First-principles data

Compound & Space group & Method & Logarithmic derivative of the magnetic moment with respect to volume & K [GPa] & experiment \\
\hline
MnFeRuAs & F-43m, No. 216 & DFT-r2SCAN & 1.18 & 170 & - \\
Cr2MnFeN & P4/mmm, No. 123 & DFT-r2SCAN & 1.22 & 139 & - \\
Hf2ZrCo9 & R-3m & DFT-r2SCAN & 1.20 & 177 & - \\
Ti4Ni3Ru & P4/mmm & DFT-r2SCAN & 2.03 & 181 & - \\
EuHg & Pm-3m, No. 221 & DFT-r2SCAN & 0.04 & 41.3 & - \\
Ba4YSn3O12 & Im-3m, No. 229 & DFT-r2SCAN & 0.31 & 143 & - \\
Nb3Se4 & C2/m, No. 12 & DFT-r2SCAN & 1.59 & 90.5 & - \\
Ti5FeRu4 & P4/mmm, No. 123 & DFT-r2SCAN & 4.93 & 212 & - \\
Heusler Co2TaGa & - & DFT-r2SCAN & 1.09 & 218 & - \\
MnPt6Zn & P4/mmm & DFT-r2SCAN & 0.41 & 231 & - \\
Ag2CrTe4 & Imma, No. 74 & r2SCAN+rVV10 & 0.97 & 55.0 & - \\
FeCoP2 & Pmc21, No. 26 & DFT-r2SCAN & 5.91 & 206 & - \\
Ti7VN8 & Fm-3m, No. 225 & DFT-r2SCAN & 1.82 & 288 & - \\
V2WSe6 & C2/m, No. 12 & r2SCAN+rVV10 & 1.10 & 34.5 & - \\
Mn3Pt & P63/mmc, No. 194 & DFT-r2SCAN & 0.61 & 118 & Mn3Pt (Pm-3m): bulk modulus 111 GPa \\
Ti5MoGa2 & P-4m2, No. 115 & DFT-r2SCAN & 3.23 & 136 & - \\
AgCuIrF6 & P42nm, No. 102 & DFT-r2SCAN & -0.05 & 81.8 & - \\
Nb2Fe3Ge & P63/mmc, No. 194 & DFT-r2SCAN & 1.65 & 170 & - \\
TaCoRuCu & Pmmm, No. 47 & DFT-r2SCAN & 1.80 & 225 & - \\
TiCoRhZn & F-43m, No. 216 & DFT-r2SCAN & 6.32 & 181 & - \\
CaSnRuO6 & P-31c, No. 163 & DFT-r2SCAN & 0.02 & 91.1 & - \\
Ti3Pd4In2 & C2/m, No. 12 & DFT-r2SCAN & 1.79 & 142 & - \\
Ba8SrCa2 & C2/m, No. 12 & DFT-r2SCAN & 0.00 & 9.6 & - \\
EuRh2Si2 & I4/mmm, No. 139 & DFT-r2SCAN & 0.02 & 119 & - \\